Computed values

## orthorhombic LuGaHfO<sub>5</sub> (space group No. 62)
r2SCAN meta-GGA results
atomic volume: 12.0 Å³/atom

## rhombohedral Cd<sub>8</sub>Os<sub>3</sub>Nb<sub>5</sub>O<sub>28</sub> (space group No. 166)
r2SCAN meta-GGA results
formation energy from the elements: -1.93 eV atom⁻¹

## monoclinic Hf<sub>4</sub>PtSi<sub>5</sub> (space group No. 8)
r2SCAN meta-GGA results
formation energy from the elements: -0.78 eV atom⁻¹

## monoclinic Ti<sub>7</sub>B<sub>3</sub> (space group No. 11)
r2SCAN meta-GGA results
density: 4.55 g/cc
decomposition energy ΔE<sub>d</sub> (compound minus competing phases): 26 meV atom⁻¹
cohesive energy: 5.65 eV atom⁻¹
electronic DOS g(E<sub>F</sub>): 0.47 per eV per atom

## cubic K<sub>2</sub>ScIO<sub>6</sub> (space group No. 225)
r2SCAN meta-GGA results
atomic volume: 12.7 Å³/atom

## rhombohedral RbBaNiIrO<sub>6</sub> (space group No. 166), (10-10) slab
r2SCAN meta-GGA results
remark: may be polar
specific surface energy: 0.73 J m⁻²

## monoclinic Ba<sub>3</sub>IrO<sub>6</sub> (space group No. 12)
r2SCAN meta-GGA results
net magnetic moment μ: 0.00 μB per atom

## cubic HgReO<sub>3</sub> (space group No. 201)
r2SCAN+rVV10 results
net magnetic moment μ: 0.00 μB per atom

## triclinic Fe<sub>2</sub>Al<sub>2</sub>Si<sub>3</sub> (space group No. 2)
r2SCAN meta-GGA results
formation energy from the elements: -0.12 eV atom⁻¹

## monoclinic Y<sub>2</sub>CoTi<sub>2</sub>N<sub>5</sub> (space group No. 15)
r2SCAN meta-GGA results
atomic volume: 11.3 Å³/atom

## NdZr3Ta2 (space group P4/mmm)
r2SCAN meta-GGA results
atomic volume: 23.4 Å³/atom

## tetragonal ScCr<sub>2</sub>Zn (space group No. 129), compare: mixture
PBEsol against the same mixture relaxed again results
PBEsol energy relative to the mixture of competing phases: 155 meV atom⁻¹

## monoclinic PtZrIrS<sub>5</sub> (space group No. 6)
r2SCAN+rVV10 results
density: 6.80 g/cc
decomposition energy ΔE<sub>d</sub> (compound minus competing phases): 66 meV atom⁻¹
cohesive energy: 5.32 eV atom⁻¹
electronic DOS g(E<sub>F</sub>): 0.08 per eV per atom

## tetragonal Na<sub>3</sub>CdOF<sub>3</sub> (space group No. 123)
G0W0@HSE06 results
minimum direct energy gap E<sub>g</sub> from HSE06-based G₀W₀: 5.41 eV
smallest vertical gap relative to the band gap E<sub>g</sub>, both from HSE06-based G₀W₀: 2.05 eV

## rhombohedral ZnMn<sub>2</sub>TeO<sub>6</sub> (space group No. 146)
r2SCAN+U+rVV10 results
bulk modulus B: 152 GPa

## La2ScN3 (space group Cm)
r2SCAN meta-GGA results
calculated smallest direct gap: 0.27 eV

## cubic Zn<sub>3</sub>BN<sub>3</sub> (space group No. 198)
r2SCAN meta-GGA results
formation energy from the elements: -0.35 eV atom⁻¹

## monoclinic CuV<sub>4</sub>O<sub>10</sub> (space group No. 12)
r2SCAN meta-GGA results
formation energy from the elements: -2.33 eV atom⁻¹

## La2Cu2Tc3O10 (space group P21/c)
r2SCAN+U results
saturation magnetisation μ_0M_s: 0.00 T
magnitude of the spin polarization at the Fermi level: 0.00 %
lowest energy among non-FM spin configurations, referenced to FM: -136 meV per magnetic atom

## rhombohedral YIrW<sub>3</sub>O<sub>12</sub> (space group No. 148), (02-21) slab
r2SCAN meta-GGA results
specific surface energy: 0.77 J m⁻²

## Co2F7 (space group C2/c)
r2SCAN+U results
remark: the magnetic order is undecided
maximum local magnetic moment: 2.72 Bohr magnetons
saturation magnetisation μ_0M_s: 0.00 T
magnitude of the spin polarization at the Fermi level: 0.00 %
lowest energy among non-FM spin configurations, referenced to FM: 0.0 meV per magnetic atom

## monoclinic NaIn<sub>3</sub> (space group No. 12), (11-1) slab
r2SCAN meta-GGA results
specific surface energy: 0.49 J m⁻²

## monoclinic TiW<sub>2</sub>O<sub>7</sub> (space group No. 14)
r2SCAN+U+rVV10 results
remark: the magnetic order is undecided
net magnetic moment μ: 0.20 μB per atom

## B2O3 (space group Imm2)
HSE06 hybrid DFT results
calculated smallest direct gap: 8.53 eV

## orthorhombic InGeO (space group No. 67)
r2SCAN meta-GGA results
density: 5.60 g/cc
decomposition energy ΔE<sub>d</sub> (compound minus competing phases): 18 meV atom⁻¹
cohesive energy: 4.05 eV atom⁻¹

## Li4CaF6 (space group P4/mmm)
r2SCAN meta-GGA results
shear elastic modulus: 46 GPa
E: 113 GPa

## CsPbBSe3 (space group P63/mmc)
r2SCAN+rVV10 results
calculated E<sub>g</sub>: 0.55 eV

## rhombohedral Ba<sub>7</sub>B<sub>38</sub>O<sub>6</sub> (space group No. 148)
r2SCAN meta-GGA results
density: 4.30 g/cc
decomposition energy ΔE<sub>d</sub> (compound minus competing phases): 95 meV atom⁻¹
cohesive energy: 6.12 eV atom⁻¹

## tetragonal Cs<sub>2</sub>ZnSn (space group No. 141)
r2SCAN meta-GGA results
formation energy from the elements: -0.24 eV atom⁻¹

## Heusler Ru<sub>2</sub>FeSn
r2SCAN meta-GGA results
bulk modulus B: 219 GPa

## triclinic Ag<sub>2</sub>Zn<sub>2</sub>SiO<sub>5</sub> (space group No. 2)
r2SCAN meta-GGA results
net magnetic moment μ: 0.00 μB per atom

## monoclinic MnFe<sub>2</sub>CoB<sub>4</sub> (space group No. 6)
r2SCAN meta-GGA results
maximum local magnetic moment: 2.39 Bohr magnetons
saturation magnetisation μ_0M_s: 0.00 T
magnitude of the spin polarization at the Fermi level: 0.00 %
lowest energy among non-FM spin configurations, referenced to FM: -11 meV per magnetic atom